Relaxed structures from a DFT study of NF3 adsorbed on bare Al(111)

They can include metastable forms and reference structures, such as a clean host or a free molecule. Learned potentials proposed many of the starting structures, and made any amorphous part.

A slab (Al64F3N), relaxed in r2SCAN+rVV10 with the first 32 atoms held:
68
Lattice="11.281 0 0 -5.6405 9.7697 0 0 0 24" pbc="T T F"
Al 0 1.628 5
Al 2.82 1.628 5
Al 5.641 1.628 5
Al 8.461 1.628 5
Al -1.41 4.071 5
Al 1.41 4.071 5
Al 4.23 4.071 5
Al 7.051 4.071 5
Al -2.82 6.513 5
Al 0 6.513 5
Al 2.82 6.513 5
Al 5.641 6.513 5
Al -4.23 8.956 5
Al -1.41 8.956 5
Al 1.41 8.956 5
Al 4.23 8.956 5
Al 1.41 0.814 7.303
Al 4.23 0.814 7.303
Al 7.051 0.814 7.303
Al 9.871 0.814 7.303
Al 0 3.257 7.303
Al 2.82 3.257 7.303
Al 5.641 3.257 7.303
Al 8.461 3.257 7.303
Al -1.41 5.699 7.303
Al 1.41 5.699 7.303
Al 4.23 5.699 7.303
Al 7.051 5.699 7.303
Al -2.82 8.141 7.303
Al 0 8.141 7.303
Al 2.82 8.141 7.303
Al 5.641 8.141 7.303
Al 2.805 0.009 9.626
Al 5.626 0.01 9.622
Al 8.448 0.008 9.622
Al 11.268 0.008 9.627
Al 1.398 2.449 9.625
Al 9.858 2.448 9.62
Al 4.217 2.451 9.625
Al 7.036 2.451 9.623
Al -0.011 4.89 9.612
Al 2.809 4.892 9.625
Al 5.626 4.893 9.626
Al 8.444 4.893 9.617
Al -1.426 7.338 9.613
Al 1.4 7.336 9.617
Al 4.218 7.335 9.626
Al 7.034 7.337 9.624
Al 8.442 1.64 11.948
Al -1.429 4.082 11.935
Al -2.84 6.525 11.941
Al -0.018 6.525 11.923
Al 1.391 8.967 11.947
Al -0.019 1.64 11.957
Al 2.802 1.64 11.959
Al 5.621 1.64 11.954
Al 1.392 4.082 11.953
Al 4.212 4.082 11.96
Al 7.032 4.083 11.954
Al 2.801 6.524 11.956
Al 5.622 6.525 11.96
Al -4.249 8.967 11.96
Al -1.429 8.967 11.95
Al 4.212 8.967 11.957
F 0.038 6.719 15.43
F -0.659 4.692 15.495
F -2.064 6.311 15.532
N -0.868 5.917 16.102

A slab (Al64F3N), relaxed in r2SCAN+rVV10 with the first 32 atoms held:
68
Lattice="11.281 0 0 -5.6405 9.7697 0 0 0 24" pbc="T T F"
Al 0 1.628 5
Al 2.82 1.628 5
Al 5.641 1.628 5
Al 8.461 1.628 5
Al -1.41 4.071 5
Al 1.41 4.071 5
Al 4.23 4.071 5
Al 7.051 4.071 5
Al -2.82 6.513 5
Al 0 6.513 5
Al 2.82 6.513 5
Al 5.641 6.513 5
Al -4.23 8.956 5
Al -1.41 8.956 5
Al 1.41 8.956 5
Al 4.23 8.956 5
Al 1.41 0.814 7.303
Al 4.23 0.814 7.303
Al 7.051 0.814 7.303
Al 9.871 0.814 7.303
Al 0 3.257 7.303
Al 2.82 3.257 7.303
Al 5.641 3.257 7.303
Al 8.461 3.257 7.303
Al -1.41 5.699 7.303
Al 1.41 5.699 7.303
Al 4.23 5.699 7.303
Al 7.051 5.699 7.303
Al -2.82 8.141 7.303
Al 0 8.141 7.303
Al 2.82 8.141 7.303
Al 5.641 8.141 7.303
Al 2.805 0.008 9.625
Al 5.626 0.01 9.622
Al 8.45 0.008 9.621
Al 11.269 0.007 9.626
Al 1.398 2.449 9.625
Al 9.859 2.448 9.621
Al 4.217 2.451 9.625
Al 7.036 2.451 9.622
Al -0.012 4.889 9.611
Al 2.809 4.891 9.626
Al 5.627 4.893 9.625
Al 8.445 4.893 9.622
Al -1.427 7.337 9.613
Al 1.401 7.336 9.611
Al 4.219 7.335 9.625
Al 7.036 7.336 9.625
Al 8.442 1.639 11.947
Al -1.429 4.081 11.943
Al -0.018 6.524 11.913
Al 1.391 8.966 11.943
Al -0.018 1.639 11.955
Al 2.802 1.639 11.957
Al 5.621 1.639 11.955
Al 1.392 4.082 11.952
Al 4.212 4.081 11.959
Al 7.032 4.082 11.955
Al -2.839 6.524 11.951
Al 2.802 6.523 11.952
Al 5.622 6.523 11.958
Al -4.249 8.966 11.959
Al -1.429 8.966 11.951
Al 4.212 8.966 11.955
N -0.021 6.521 15.158
F -0.053 5.284 15.77
F 1.062 7.116 15.775
F -1.082 7.166 15.762

A slab (Al64F3N), relaxed in r2SCAN+rVV10 with the first 32 atoms held:
68
Lattice="11.281 0 0 -5.6405 9.7697 0 0 0 24" pbc="T T F"
Al 0 1.628 5
Al 2.82 1.628 5
Al 5.641 1.628 5
Al 8.461 1.628 5
Al -1.41 4.071 5
Al 1.41 4.071 5
Al 4.23 4.071 5
Al 7.051 4.071 5
Al -2.82 6.513 5
Al 0 6.513 5
Al 2.82 6.513 5
Al 5.641 6.513 5
Al -4.23 8.956 5
Al -1.41 8.956 5
Al 1.41 8.956 5
Al 4.23 8.956 5
Al 1.41 0.814 7.303
Al 4.23 0.814 7.303
Al 7.051 0.814 7.303
Al 9.871 0.814 7.303
Al 0 3.257 7.303
Al 2.82 3.257 7.303
Al 5.641 3.257 7.303
Al 8.461 3.257 7.303
Al -1.41 5.699 7.303
Al 1.41 5.699 7.303
Al 4.23 5.699 7.303
Al 7.051 5.699 7.303
Al -2.82 8.141 7.303
Al 0 8.141 7.303
Al 2.82 8.141 7.303
Al 5.641 8.141 7.303
Al 2.805 0.009 9.625
Al 5.625 0.01 9.622
Al 8.45 0.008 9.621
Al 11.269 0.007 9.626
Al 1.398 2.449 9.625
Al 9.859 2.449 9.621
Al 4.217 2.451 9.625
Al 7.036 2.451 9.623
Al -0.012 4.889 9.611
Al 2.809 4.891 9.625
Al 5.627 4.893 9.625
Al 8.445 4.893 9.622
Al -1.427 7.337 9.613
Al 1.401 7.336 9.611
Al 4.219 7.335 9.625
Al 7.036 7.336 9.625
Al 8.442 1.639 11.947
Al -1.429 4.082 11.943
Al -0.019 6.524 11.913
Al 1.391 8.967 11.943
Al -0.018 1.639 11.955
Al 2.802 1.639 11.957
Al 5.621 1.64 11.955
Al 1.392 4.082 11.951
Al 4.212 4.081 11.959
Al 7.031 4.082 11.955
Al -2.839 6.524 11.951
Al 2.802 6.524 11.952
Al 5.622 6.524 11.958
Al -4.249 8.967 11.959
Al -1.429 8.966 11.952
Al 4.212 8.966 11.956
N -0.012 6.516 15.162
F 0.378 5.341 15.773
F -1.224 6.766 15.773
F 0.811 7.442 15.774

A slab (Al64F3N), relaxed in r2SCAN+rVV10 with the first 32 atoms held:
68
Lattice="11.281 0 0 -5.6405 9.7697 0 0 0 24" pbc="T T F"
Al 0 1.628 5
Al 2.82 1.628 5
Al 5.641 1.628 5
Al 8.461 1.628 5
Al -1.41 4.071 5
Al 1.41 4.071 5
Al 4.23 4.071 5
Al 7.051 4.071 5
Al -2.82 6.513 5
Al 0 6.513 5
Al 2.82 6.513 5
Al 5.641 6.513 5
Al -4.23 8.956 5
Al -1.41 8.956 5
Al 1.41 8.956 5
Al 4.23 8.956 5
Al 1.41 0.814 7.303
Al 4.23 0.814 7.303
Al 7.051 0.814 7.303
Al 9.871 0.814 7.303
Al 0 3.257 7.303
Al 2.82 3.257 7.303
Al 5.641 3.257 7.303
Al 8.461 3.257 7.303
Al -1.41 5.699 7.303
Al 1.41 5.699 7.303
Al 4.23 5.699 7.303
Al 7.051 5.699 7.303
Al -2.82 8.141 7.303
Al 0 8.141 7.303
Al 2.82 8.141 7.303
Al 5.641 8.141 7.303
Al 8.497 0.008 9.548
Al 4.189 2.449 9.621
Al 7.016 2.411 9.576
Al 9.874 2.43 9.574
Al 1.376 2.484 9.614
Al 0.002 4.93 9.635
Al 2.801 4.912 9.622
Al 5.598 4.89 9.607
Al 8.463 4.869 9.638
Al -4.207 7.339 9.628
Al 1.419 7.305 9.611
Al 4.246 7.336 9.633
Al -5.639 9.769 9.607
Al -0.031 9.756 9.579
Al -2.843 9.757 9.671
Al -1.396 7.372 9.839
N -1.441 7.347 11.736
Al 1.608 9.029 11.795
Al 8.455 1.623 11.868
Al 2.745 1.716 11.874
Al 6.876 3.892 11.856
Al 4.157 4.079 11.949
Al 4.319 8.965 11.936
Al 5.523 1.447 11.96
Al 0.02 1.637 11.96
Al -1.416 3.898 11.977
Al 1.329 4.192 11.971
Al -2.921 6.238 11.977
Al 5.693 6.516 11.976
Al 2.907 6.564 11.983
Al -4.251 9.019 12.058
Al 0.212 6.715 12.392
Al -1.323 8.912 12.756
F -1.94 5.154 13.229
F -2.981 8.806 13.504
F -0.332 7.86 13.902

A slab (Al64F3N), relaxed in rev-vdW-DF2 with the first 32 atoms held:
68
Lattice="11.4311 0 0 -5.7155 9.8996 0 0 0 24.3192" pbc="T T F"
Al 0 1.65 5.066
Al 2.857 1.65 5.066
Al 5.716 1.65 5.066
Al 8.573 1.65 5.066
Al -1.429 4.125 5.066
Al 1.429 4.125 5.066
Al 4.286 4.125 5.066
Al 7.145 4.125 5.066
Al -2.857 6.6 5.066
Al 0 6.6 5.066
Al 2.857 6.6 5.066
Al 5.716 6.6 5.066
Al -4.286 9.075 5.066
Al -1.429 9.075 5.066
Al 1.429 9.075 5.066
Al 4.286 9.075 5.066
Al 1.429 0.825 7.4
Al 4.286 0.825 7.4
Al 7.145 0.825 7.4
Al 10.002 0.825 7.4
Al 0 3.3 7.4
Al 2.858 3.3 7.4
Al 5.716 3.3 7.4
Al 8.573 3.3 7.4
Al -1.429 5.775 7.4
Al 1.429 5.775 7.4
Al 4.286 5.775 7.4
Al 7.145 5.775 7.4
Al -2.857 8.249 7.4
Al 0 8.249 7.4
Al 2.858 8.249 7.4
Al 5.716 8.249 7.4
Al -1.418 2.466 9.75
Al -2.852 4.944 9.744
Al 0.013 4.941 9.74
Al -1.421 7.423 9.741
Al 1.443 7.421 9.746
Al 1.44 2.468 9.756
Al 4.296 2.47 9.756
Al 7.152 2.47 9.752
Al 2.87 4.944 9.756
Al 5.723 4.945 9.756
Al -4.281 7.421 9.754
Al 4.297 7.419 9.757
Al -5.706 9.894 9.758
Al -2.85 9.896 9.756
Al 0.009 9.897 9.751
Al 2.868 9.894 9.753
Al 0.022 1.638 12.129
Al 2.88 1.638 12.132
Al 5.737 1.638 12.124
Al 8.595 1.638 12.12
Al -1.407 4.112 12.1
Al 1.452 4.112 12.123
Al 4.309 4.112 12.132
Al 7.166 4.113 12.122
Al -2.837 6.588 12.106
Al 0.023 6.588 12.089
Al 2.88 6.587 12.128
Al 5.737 6.587 12.132
Al -4.265 9.062 12.132
Al -1.407 9.063 12.119
Al 1.45 9.063 12.119
Al 4.308 9.062 12.129
F -0.801 4.678 15.735
F -0.114 6.74 15.693
F -2.242 6.303 15.757
N -1.036 5.913 16.352

A slab (Al64F3N), relaxed in vdW-DF2 with the first 32 atoms held:
68
Lattice="11.5698 0 0 -5.7849 10.0198 0 0 0 24.6144" pbc="T T F"
Al 0 1.67 5.128
Al 2.892 1.67 5.128
Al 5.785 1.67 5.128
Al 8.678 1.67 5.128
Al -1.446 4.175 5.128
Al 1.446 4.175 5.128
Al 4.338 4.175 5.128
Al 7.231 4.175 5.128
Al -2.892 6.68 5.128
Al 0 6.68 5.128
Al 2.892 6.68 5.128
Al 5.785 6.68 5.128
Al -4.338 9.185 5.128
Al -1.446 9.185 5.128
Al 1.446 9.185 5.128
Al 4.338 9.185 5.128
Al 1.446 0.835 7.49
Al 4.338 0.835 7.49
Al 7.231 0.835 7.49
Al 10.124 0.835 7.49
Al 0 3.34 7.49
Al 2.892 3.34 7.49
Al 5.785 3.34 7.49
Al 8.678 3.34 7.49
Al -1.446 5.845 7.49
Al 1.446 5.845 7.49
Al 4.338 5.845 7.49
Al 7.231 5.845 7.49
Al -2.892 8.349 7.49
Al 0 8.349 7.49
Al 2.892 8.349 7.49
Al 5.785 8.349 7.49
Al -1.426 7.508 9.849
Al -1.42 2.485 9.866
Al 1.474 2.488 9.878
Al 4.362 2.493 9.877
Al 7.252 2.491 9.869
Al -2.875 4.995 9.854
Al 0.03 4.991 9.85
Al 2.921 4.995 9.877
Al 5.805 4.997 9.877
Al -4.322 7.505 9.874
Al 1.479 7.504 9.862
Al 4.364 7.5 9.88
Al -5.76 10.005 9.88
Al -2.872 10.01 9.877
Al 0.023 10.01 9.868
Al 2.918 10.005 9.872
Al -1.404 4.151 12.239
Al -2.854 6.658 12.247
Al 0.043 6.658 12.224
Al 0.041 1.648 12.292
Al 2.935 1.647 12.297
Al 5.826 1.647 12.28
Al 8.718 1.648 12.274
Al 1.488 4.152 12.283
Al 4.381 4.151 12.298
Al 7.272 4.152 12.276
Al 2.933 6.656 12.291
Al 5.826 6.656 12.299
Al -4.297 9.161 12.299
Al -1.406 9.163 12.27
Al 1.486 9.161 12.275
Al 4.379 9.162 12.293
F -2.345 6.444 15.687
F -0.961 4.692 15.833
F -0.133 6.761 15.801
N -1.177 5.988 16.418

A slab (Al64F3N), relaxed in rev-vdW-DF2 with the first 32 atoms held:
68
Lattice="11.4311 0 0 -5.7155 9.8996 0 0 0 24.3192" pbc="T T F"
Al 0 1.65 5.066
Al 2.857 1.65 5.066
Al 5.716 1.65 5.066
Al 8.573 1.65 5.066
Al -1.429 4.125 5.066
Al 1.429 4.125 5.066
Al 4.286 4.125 5.066
Al 7.145 4.125 5.066
Al -2.857 6.6 5.066
Al 0 6.6 5.066
Al 2.857 6.6 5.066
Al 5.716 6.6 5.066
Al -4.286 9.075 5.066
Al -1.429 9.075 5.066
Al 1.429 9.075 5.066
Al 4.286 9.075 5.066
Al 1.429 0.825 7.4
Al 4.286 0.825 7.4
Al 7.145 0.825 7.4
Al 10.002 0.825 7.4
Al 0 3.3 7.4
Al 2.858 3.3 7.4
Al 5.716 3.3 7.4
Al 8.573 3.3 7.4
Al -1.429 5.775 7.4
Al 1.429 5.775 7.4
Al 4.286 5.775 7.4
Al 7.145 5.775 7.4
Al -2.857 8.249 7.4
Al 0 8.249 7.4
Al 2.858 8.249 7.4
Al 5.716 8.249 7.4
Al 0.052 0.017 9.734
Al 8.62 0.001 9.672
Al 7.155 2.443 9.709
Al -1.389 2.503 9.728
Al 1.458 2.544 9.735
Al 4.297 2.456 9.664
Al 5.705 4.939 9.674
Al -2.858 4.962 9.748
Al 2.817 5.122 9.744
Al -4.285 7.422 9.707
Al 4.296 7.435 9.654
Al 0.112 9.78 9.744
Al -2.803 9.898 9.701
Al 0.034 5.092 9.846
Al -1.399 7.438 9.77
Al 1.621 7.555 10.661
Al 8.574 1.537 12.03
Al 2.919 1.69 12.01
Al 5.719 1.66 11.981
Al 7.101 4.074 12.018
Al 4.266 4.165 11.98
Al 5.566 6.596 11.998
Al 3.939 8.815 12.045
Al 0.046 1.619 12.099
Al -1.52 3.947 12.117
Al 1.463 4.118 12.074
Al -3.144 6.602 12.129
Al -4.323 9.114 12.058
Al -1.467 9.076 12.07
Al -0.533 6.424 12.402
N 2.254 7.968 12.477
Al 1.157 9.374 13.13
Al 2.182 6.357 13.448
F 0.41 6.548 13.99
F 3.138 6.192 14.804
F 1.143 9.447 14.805

A slab (Al64F3N), relaxed in vdW-DF2 with the first 32 atoms held:
68
Lattice="11.5698 0 0 -5.7849 10.0198 0 0 0 24.6144" pbc="T T F"
Al 0 1.67 5.128
Al 2.892 1.67 5.128
Al 5.785 1.67 5.128
Al 8.678 1.67 5.128
Al -1.446 4.175 5.128
Al 1.446 4.175 5.128
Al 4.338 4.175 5.128
Al 7.231 4.175 5.128
Al -2.892 6.68 5.128
Al 0 6.68 5.128
Al 2.892 6.68 5.128
Al 5.785 6.68 5.128
Al -4.338 9.185 5.128
Al -1.446 9.185 5.128
Al 1.446 9.185 5.128
Al 4.338 9.185 5.128
Al 1.446 0.835 7.49
Al 4.338 0.835 7.49
Al 7.231 0.835 7.49
Al 10.124 0.835 7.49
Al 0 3.34 7.49
Al 2.892 3.34 7.49
Al 5.785 3.34 7.49
Al 8.678 3.34 7.49
Al -1.446 5.845 7.49
Al 1.446 5.845 7.49
Al 4.338 5.845 7.49
Al 7.231 5.845 7.49
Al -2.892 8.349 7.49
Al 0 8.349 7.49
Al 2.892 8.349 7.49
Al 5.785 8.349 7.49
Al 4.364 2.487 9.721
Al -2.855 10.014 9.748
Al 11.52 0.007 9.845
Al -1.35 2.509 9.794
Al 1.45 2.504 9.807
Al 7.172 2.48 9.766
Al 2.855 5.093 9.795
Al 5.729 5.077 9.766
Al 7.096 7.529 9.814
Al 0.191 9.826 9.85
Al -0.04 5.081 9.854
Al -1.517 7.456 9.917
Al 4.133 7.608 9.888
Al 8.599 4.993 10.014
Al 8.736 0.097 10.498
Al 1.32 7.399 10.806
Al 8.651 2.896 11.941
Al 3.213 1.583 12.086
Al 1.985 3.921 12.107
Al 4.813 3.917 12.132
Al -1.603 9.1 12.14
Al -4.374 9.325 12.105
Al 6.076 1.386 12.169
Al 5.518 6.616 12.174
Al 0.233 1.734 12.279
Al -3.325 6.833 12.332
N 1.609 7.496 12.721
Al 3.394 8.256 12.652
Al 8.43 0.645 13.49
Al 0.606 8.886 13.62
Al 1.416 5.873 13.659
Al -2.079 5.038 13.827
F -0.381 5.778 14.007
Al 10.102 2.494 14.239
F 2.232 5.818 15.134
F 0.228 8.457 15.217
